DFT results

Q: What does r2SCAN give for Y$_2$ZrGa$_9$ (space group P4/mmm)?
A: The energy of formation is -0.52 eV/atom.

Q: What does r2SCAN+rVV10 give for MgHg$_2$Te$_3$ (space group Cc)?
A: The bulk modulus is 41 GPa.

Q: What does r2SCAN give for Sr$_3$Cu$_4$Zn$_4$ (space group C2/m)?
A: The resistivity times mean free path along worst axis is 17.6 ×10⁻¹⁶ Ω m².

Q: What does r2SCAN+U give for TlMnF$_4$·H$_2$O (space group C2/c)?
A: The sizes of spin moments (with spin-orbit coupling, Mn) is 3.26 μB.